Simulation summary

| crystal | symmetry | observed | method | result |
|---|---|---|---|---|
| alpha-Ta2C | P-3m1 | a = 3.104, c = 4.941 Å (Mo2C type, pseudohexagonal), density = 15 g/cm³ | DFT (r2SCAN) | a 3.112 Å; lattice constant c 4.941 Å; density ρ 14.99 g cm⁻³; mean nearest-neighbour distance 2.189 Å; mean Ta–neighbor distance (3 nearest neighbors) 2.189 Å |
| PbSi4C4Sn | P3m1, no. 156 | - | PET-OMat-S (machine-learned potential) | min. optical phonon freq. at Γ (imag. as negative) 23.91 cm^-1 |